## shorted FeCAP made of (001)-oriented Pca21 Hf0.5Zr0.5O2 and (111)-oriented, titanium-terminated TiN electrodes, 8 cation planes thick, ordered alloy, rock-salt TiN strained to fit the film, abrupt single-domain model, polarization counted from cubic fluorite, with Hf in place of all the outermost cations at its top interface, at the top electrode
PBEsol on r2SCAN+rVV10 geometries results
remark: the same calculation in r2SCAN+rVV10 missed its lab check; includes any change in the interface's bonding
switching-induced shift of the electron injection barrier (P away from minus toward the electrode): -0.17 eV

## a shorted capacitor of polar (Pca21) HfO2 (001) between B-ended ZrB2(0001) electrodes, 8 cation planes thick, AlB2-type ZrB2 strained to fit the film, abrupt single-domain model, polarization counted from cubic fluorite
TASK on r2SCAN+rVV10 geometries results
remark: the same calculation in r2SCAN+rVV10 missed its lab check; includes any change in the interface's bonding
switching-induced shift of the electron injection barrier (P away from minus toward the electrode): -1.23 eV

## shorted FeCAP made of (001)-oriented Pca21 Hf0.5Zr0.5O2 and W(110) electrodes, 8 cation planes thick, ordered alloy, bcc W strained to fit the film, abrupt single-domain model, polarization counted from cubic fluorite, with Al in place of all the outermost cations and 1/2 O removed for each outermost cation at its top interface, at the top electrode
r2SCAN+rVV10 results
remark: this method missed its lab check; includes any change in the interface's bonding
switching-induced shift of the electron injection barrier (P away from minus toward the electrode): 0.83 eV

## shorted FeCAP made of (001)-oriented Pca21 Hf0.5Zr0.5O2 and (100)-oriented, oxygen-terminated IrO2 electrodes, 8 cation planes thick, ordered alloy, rutile IrO2 strained to fit the film, abrupt single-domain model, polarization counted from cubic fluorite, with 1/2 N added for each outermost cation at its top interface, at the top electrode
PBEsol with a finer k-mesh on r2SCAN+rVV10 geometries results
remark: the same calculation in r2SCAN+rVV10 missed its lab check; an electrode reconstructed; includes any change in the interface's bonding
switching-induced shift of the electron injection barrier (P away from minus toward the electrode): 0.20 eV

## shorted FeCAP made of (001)-oriented Pca21 Hf0.5Zr0.5O2 and Mo(110) electrodes, 8 cation planes thick, ordered alloy, bcc Mo strained to fit the film, abrupt single-domain model, polarization counted from cubic fluorite, with Mo in place of all the outermost cations and 1 O added for each outermost cation at its top interface, at the bottom electrode
spin-polarized r2SCAN+rVV10 on geometries relaxed without spin results
remark: the same calculation in r2SCAN+rVV10 missed its lab check; sensitive to spin; includes any change in the interface's bonding
switching-induced shift of the electron injection barrier (P away from minus toward the electrode): 0.24 eV

## short-circuited Rh(111)/Hf0.5Zr0.5O2(111)/Rh(111) capacitor with the film in the ferroelectric Pca2_1 phase, 6 cation planes thick, ordered alloy, fcc Rh strained to fit the film, abrupt single-domain model, polarization counted from cubic fluorite, with 1/2 F added for each outermost cation at its top interface, at the top electrode
PBEsol on r2SCAN+rVV10 geometries results
remark: the same calculation in r2SCAN+rVV10 missed its lab check; rough, as the potential in the film isn't linear; includes any change in the interface's bonding
switching-induced shift of the electron injection barrier (P away from minus toward the electrode): -0.35 eV

## a shorted capacitor of wurtzite Al0.86B0.14N (0001) between Mo-ended MoN(0001) electrodes, 8 cation planes thick, ordered alloy with zigzag chains of the rarer cation, NiAs-type MoN strained to fit the film, single domain
PBEsol on r2SCAN+rVV10 geometries results
remark: the same calculation in r2SCAN+rVV10 missed its lab check; the electrode is strained by up to 6.4%; an interface reacted; includes any change in the interface's bonding
switching-induced shift of the electron injection barrier (P away from minus toward the electrode): -0.18 eV

## a shorted capacitor of tetragonal (P4mm) PbTiO3 (001) between Al(001) electrodes, 16 cation planes thick, ending in TiO2 below and PbO above, fcc Al strained to fit the film, abrupt single-domain model, at the top electrode
spin-polarized r2SCAN+rVV10 on geometries relaxed without spin results
remark: the same calculation in r2SCAN+rVV10 missed its lab check; carriers spilled into the film in r2SCAN+rVV10, so barriers and fields reflect a pinned band edge, not the interface; an electrode reconstructed; sensitive to the k-mesh; includes any change in the interface's bonding
switching-induced shift of the electron injection barrier (P away from minus toward the electrode): -0.08 eV

## a shorted capacitor of wurtzite Al0.67Sc0.33N (0001) on Pt(111) and under Ti(0001), 8 cation planes thick, ordered alloy with zigzag chains of the rarer cation, fcc Pt and hcp Ti strained to fit the film, single domain, at the bottom electrode
TASK on r2SCAN+rVV10 geometries results
remark: the same calculation in r2SCAN+rVV10 missed its lab check; an electrode reconstructed; an interface reacted; includes any change in the interface's bonding
switching-induced shift of the electron injection barrier (P away from minus toward the electrode): -0.80 eV

## a shorted capacitor of polar (Pca21) Hf0.5Zr0.5O2 (001) on Ti-ended TiN(111) and under Ir(111), 8 cation planes thick, ordered alloy, rock-salt TiN and fcc Ir strained to fit the film, abrupt single-domain model, polarization counted from cubic fluorite, at the bottom electrode
spin-polarized r2SCAN+rVV10 on geometries relaxed without spin results
remark: the same calculation in r2SCAN+rVV10 missed its lab check; the top electrode is strained by up to 6.9%; includes any change in the interface's bonding
switching-induced shift of the electron injection barrier (P away from minus toward the electrode): 0.70 eV

## tetragonal (P4mm) PbTiO3(001) sandwiched between short-circuited Fe(001) electrodes, TiO2-terminated film of 17 cation planes, bcc Fe electrodes coherently strained to the film, sharp interfaces, monodomain
PBEsol with a finer k-mesh on r2SCAN+rVV10 geometries results
remark: the same calculation in r2SCAN+rVV10 missed its lab check; carriers spilled into the film in r2SCAN+rVV10, so barriers and fields reflect a pinned band edge, not the interface; electrons in the film probably pin an interface's barrier; includes any change in the interface's bonding
switching-induced shift of the electron injection barrier (P away from minus toward the electrode): 0.54 eV

## shorted capacitor of wurtzite Al0.67Sc0.33N (0001) on Mo(110) and under Ti-ended TiN(111), 8 cation planes thick, ordered alloy with zigzag chains of the rarer cation, bcc Mo and rock-salt TiN strained to fit the film, abrupt single-domain model, at the bottom electrode
r2SCAN+rVV10 results
remark: this method missed its lab check; the top electrode is strained by up to 5.6%; includes any change in the interface's bonding
switching-induced shift of the electron injection barrier (P away from minus toward the electrode): -0.33 eV
effective screening length: -0.013 angstrom

## t-BaTiO3(001) (space group P4mm) between VN(001) electrodes in short circuit, 16 cation planes thick, ending in TiO2 below and BaO above, rock-salt VN strained to fit the film, abrupt single-domain model, at the top electrode
PBEsol on r2SCAN+rVV10 geometries results
remark: the same calculation in r2SCAN+rVV10 missed its lab check; carriers spilled into the film in r2SCAN+rVV10, so barriers and fields reflect a pinned band edge, not the interface; includes any change in the interface's bonding
switching-induced shift of the electron injection barrier (P away from minus toward the electrode): -0.35 eV

## Pt(111)/w-AlN(0001)/Pt(111) capacitor in short circuit, 8 cation planes thick, fcc Pt strained to fit the film, abrupt single-domain model, with 1 N added for each outermost cation at its top interface, at the top electrode
r2SCAN+rVV10 results
remark: this method missed its lab check; an electrode reconstructed; includes any change in the interface's bonding
switching-induced shift of the electron injection barrier (P away from minus toward the electrode): 1.74 eV
effective screening length: 0.059 angstrom

## wurtzite Ga0.67Sc0.33N(0001) film sandwiched between V-terminated VN(111) electrodes under short-circuit conditions, thickness: 8 cation planes, alloy ordering: zigzag chains of the minority cation, electrodes: B1 VN strained to the film, domain state: single
spin-polarized r2SCAN+rVV10 on geometries relaxed without spin results
remark: the same calculation in r2SCAN+rVV10 missed its lab check; an interface reacted; rough, as the potential in the film isn't linear; includes any change in the interface's bonding
switching-induced shift of the electron injection barrier (P away from minus toward the electrode): -0.04 eV

## Cu(111)/w-Zn0.67Mg0.33O(0001)/Cu(111) capacitor in short circuit, 8 cation monolayers, chemically ordered with zigzag rows of the minor cation, single-domain state, abrupt contacts to fcc Cu strained onto the film
r2SCAN+rVV10 results
remark: this method missed its lab check; a band edge is near the Fermi level in r2SCAN+rVV10, so carriers may spill into the film; includes any change in the interface's bonding
switching-induced shift of the electron injection barrier (P away from minus toward the electrode): -0.31 eV
effective screening length: -0.016 angstrom

## a shorted capacitor of polar (Pca21) ZrO2 (111) between Ru(0001) electrodes, 6 cation planes thick, hcp Ru strained to fit the film, abrupt single-domain model, polarization counted from cubic fluorite, with 1/2 O added for each outermost cation at its top interface, at the top electrode
PBEsol on r2SCAN+rVV10 geometries results
remark: the same calculation in r2SCAN+rVV10 missed its lab check; includes any change in the interface's bonding
switching-induced shift of the electron injection barrier (P away from minus toward the electrode): -0.10 eV

## shorted FeCAP made of (001)-oriented Pca21 Hf0.5Zr0.5O2 and Pd(110) electrodes, thickness = 8 cation planes, ordered alloy configuration, misfit strain applied to the fcc Pd electrodes, abrupt interfaces and a single domain assumed, polarization w.r.t. nonpolar cubic fluorite
spin-polarized r2SCAN+rVV10 on geometries relaxed without spin results
remark: the same calculation in r2SCAN+rVV10 missed its lab check; an electrode reconstructed; includes any change in the interface's bonding
switching-induced shift of the electron injection barrier (P away from minus toward the electrode): -0.48 eV

## a shorted capacitor of wurtzite Ga0.67Sc0.33N (0001) between N-ended ZrN(111) electrodes, 8 cation planes thick, ordered alloy with zigzag chains of the rarer cation, rock-salt ZrN strained to fit the film, abrupt single-domain model
RPBE on r2SCAN+rVV10 geometries results
remark: the same calculation in r2SCAN+rVV10 missed its lab check; an electrode reconstructed; includes any change in the interface's bonding
switching-induced shift of the electron injection barrier (P away from minus toward the electrode): 1.44 eV

## shorted FeCAP made of (111)-oriented Pca21 Hf0.5Zr0.5O2 and Ru(0001) electrodes, 6 cation planes thick, ordered alloy, hcp Ru strained to fit the film, abrupt single-domain model, polarization counted from cubic fluorite, with Zr in place of all the outermost cations at its top interface, at the bottom electrode
RPBE on r2SCAN+rVV10 geometries results
remark: the same calculation in r2SCAN+rVV10 missed its lab check; includes any change in the interface's bonding
switching-induced shift of the electron injection barrier (P away from minus toward the electrode): -0.18 eV

## tetragonal (P4mm) PbZr0.5Ti0.5O3(001) sandwiched between short-circuited Ni(001) electrodes, thickness 17 cation planes, PbO termination, alloy modelled as an ordered structure, fcc Ni electrodes lattice-matched to the film, single-domain
LDA on r2SCAN+rVV10 geometries results
remark: the same calculation in r2SCAN+rVV10 missed its lab check; an interface reacted; includes any change in the interface's bonding
switching-induced shift of the electron injection barrier (P away from minus toward the electrode): 0.19 eV